melt-quenched amorphous 37.9Ta2O5-62.1BaO (mol%) | r2SCAN (remark: a learned potential made the glass) | total dielectric constant (electronic + ionic): 14.6
a-Fe83B11Si6 | r2SCAN (remark: a learned potential made the glass) | density ρ: 7.295 g cm⁻³ | average coordination number: 12.4 | bond length (mean): 2.528 Å | energy of formation ΔEf: 0.0197 eV/atom
melt-quenched amorphous 30.7In2O3-40.5SnO2-28.8SiO2 (mol%) | r²SCAN with HSE06's shift (remark: a learned potential made the glass) | real part of the refractive index at 633 nm: 1.937
amorphous Co61Ta19Nb14Cr6 | r2SCAN (remark: a learned potential made the glass) | density ρ: 10.89 g cm⁻³ | average coordination number: 12.4 | bond length (mean): 2.669 Å | energy of formation ΔEf: 0.0678 eV/atom
melt-quenched amorphous 76.2Ta2O5-8.6La2O3-5.7Al2O3-9.5HfO2 (mol%) | r²SCAN+rVV10 (remark: a learned potential made the glass) | density ρ: 7.442 g cm⁻³ | elastic modulus: 90.6 GPa | average cation CN: 5.86 | bond length (mean): 2.033 Å | energy of formation ΔEf: -3.14 eV/atom
melt-quenched amorphous 53.3HfO2-28.4TiO2-13.6Y2O3-4.7Al2O3 (mol%) | r²SCAN+rVV10 (remark: a learned potential made the glass) | density ρ: 6.802 g cm⁻³ | elastic modulus: 138 GPa | average cation CN: 6.07 | bond length (mean): 2.102 Å | energy of formation ΔEf: -3.63 eV/atom
a-Al$_{25}$Si$_{10.8}$B$_{5.8}$O$_{39.1}$N$_{19.2}$ | r²SCAN with HSE06's shift (remark: a learned potential made the glass) | calculated Tauc gap: 5.11 eV | real part of the refractive index at 633 nm: 1.765
amorphous Hf37La31Al25Ba7 oxide | r²SCAN with HSE06's shift (remark: a learned potential made the glass) | calculated Tauc gap: 5.51 eV | real part of the refractive index at 633 nm: 1.972
amorphous Ge22Ga12Sb12Se54 | r²SCAN with HSE06's shift (remark: a learned potential made the glass; this method failed a lab check: Tauc gap, between like materials) | calculated Tauc gap: 1.10 eV
melt-quenched amorphous 71.4SiO2-20.5MgO-8.1La2O3 (mol%) | r²SCAN with HSE06's shift (remark: a learned potential made the glass) | real part of the refractive index at 633 nm: 1.622
amorphous Hf42La30Al28 oxide | r²SCAN with HSE06's shift (remark: a learned potential made the glass) | calculated Tauc gap: 5.82 eV | real part of the refractive index at 633 nm: 1.959
amorphous C59H41 at 2.539 g/cm³ | r²SCAN+rVV10 (remark: a learned potential made the glass) | elastic modulus: 414 GPa | average coordination number: 3.78 | bond length (mean): 1.496 Å | energy of formation ΔEf: 0.289 eV/atom | mean normal stress (positive in compression): 33 GPa